Calculated properties

r²SCAN gives Ba2 Co1 O3 (Immm, #71) an a-axis lattice constant of 3.866 Å, a length of lattice vector b of 4.019 Å, a lattice constant c of 12.99 Å, a calculated density of 6.280 g cm⁻³, a ⟨d_NN⟩ of 2.171 Å and a mean separation ⟨d⟩ between cobalt and its 4 closest neighbors of 1.945 Å. r²SCAN gives HfTi2GeO8 (Cmm2) an a-axis lattice constant of 6.484 Å, a length of lattice vector b of 6.556 Å, a lattice constant c of 6.024 Å, a calculated density of 6.158 g cm⁻³ and a ⟨d_NN⟩ of 1.932 Å.